{"formula": "amorphous InGaO_x (In/Ga = 1/5)", "case": "Ga atom (bonded to 4 O; 3.94 Å from the defect) at an O vacancy holding one H (charge -1; as H on metal; the missing O was bonded to 4 Ga; nearest metals Ga at 1.4 Å, Ga at 1.8 Å, Ga at 2.3 Å, Ga at 2.5 Å and Ga at 3.3 Å)", "xc": "HSE06 on r2SCAN geometries", "remark": "such values missed their lab check; a learned potential made the glass; it may ionize in a larger cell; metals trap two of the electrons, and in HSE06 such forms are almost never as stable as charge +1; the sign means little, as η is near 1", "⁷¹Ga QCC (C_Q) [MHz]": -17.9}